DFT results

When SiH2(NHtBu)2 adsorbed on α-quartz SiO2(0001) with 9.7 geminal silanols per nm² (adsorbed as the whole molecule, 0.70 per square nanometre) is calculated with ωB97M-V//r2SCAN+rVV10 (remark: the same calculation in r2SCAN+rVV10 missed its lab check), the adsorption energy E_ads (negative = exothermic) is -0.83 eV.

We ran RPBE-D3//r2SCAN+rVV10 on Ru(acac)3 adsorbed on amorphous Si3N4 with 4.3 NH2 and 4.3 NH per nm² (adsorbed as the whole molecule, 0.43 per square nanometre) (remark: not checked against measurements; one small patch, and a learned potential made the glass; the surface is metastable, as it has a lower form) and found that its adsorption energy E_ads (negative = exothermic) is -1.14 eV.

We ran ωB97M-V//r2SCAN+rVV10 on the XeF2 adsorption complex on OH-covered amorphous Al2O3, with 7.2 OH groups/nm² (adsorbed as the whole molecule, 0.90 per square nanometre) (remark: not checked against measurements; one small patch, and a learned potential made the glass; the surface is metastable, as it has a lower form; at best metastable, as a reacted form is lower in r2SCAN+rVV10) and found that its adsorption energy E_ads (negative = exothermic) is -0.97 eV.

When ZnMe2 adsorbed on amorphous HfO2 with 6.7 OH per nm² (adsorbed as the whole molecule, 0.84 per square nanometre) is calculated with RPBE-D3//r2SCAN+rVV10 (remark: not checked against measurements; one small patch, and a learned potential made the glass), the adsorption energy E_ads (negative = exothermic) is -0.67 eV.

When MoI3/Mo(110) is calculated with r2SCAN+rVV10//rev-vdW-DF2 (remark: the same calculation in rev-vdW-DF2 missed its lab check; a bond is so stretched that an adsorbate may be little more than its pieces; some starts fell apart, so it may be short-lived), the E_ads (negative if bound) is -7.30 eV and the ΔEf (vs. Mo(s), HI(g), H2(g)) is -6.88 eV.

We ran optB88-vdW//rev-vdW-DF2 on cyclo-C(CH2CH3)CH2CH2CHCHCH adsorbed on Ru(0001) (remark: the same calculation in rev-vdW-DF2 missed its lab check) and found that its E_ads (negative if bound) is -2.34 eV and its formation energy referenced to gas-phase CH4 and H2 is 5.24 eV.

When the B2H6/monoclinic ZrO2(-111) adsorption system, bare surface (adsorbed as the whole molecule, 0.75 per square nanometre) is calculated with rev-vdW-DF2//r2SCAN+rVV10 (remark: not checked against measurements; at best metastable, as a reacted form is lower in r2SCAN+rVV10), the adsorption energy E_ads (negative = exothermic) is -0.50 eV.

When SiH3(NMe2) adsorbed on Si(100)-(2×1), with one H on each dimer atom (adsorbed as the whole molecule, 0.85 per square nanometre) is calculated with RPBE-D3//r2SCAN+rVV10 (remark: not checked against measurements), the adsorption energy E_ads (negative = exothermic) is -0.33 eV.

We ran rev-vdW-DF2//r2SCAN+rVV10 on AlMe3 adsorbed on bare β-Ga2O3(010) (adsorbed as the whole molecule, 0.73 per square nanometre) (remark: not checked against measurements; partly dissociated, with a bond stretched by over 18%; counts from the monomer, though the vapour can be largely dimers; the surface is metastable, as it has a lower form; at best metastable, as a reacted form is lower in r2SCAN+rVV10) and found that its adsorption energy E_ads (negative = exothermic) is -2.31 eV.

We ran rev-vdW-DF2 on CH2CHCCH adsorbed on tetragonal MoSi2(110) with mixed Mo/Si termination (remark: this method missed its lab check) and found that its E_ads (negative if bound) is -3.42 eV and its formation energy referenced to gas-phase CH4 and H2 is 3.48 eV.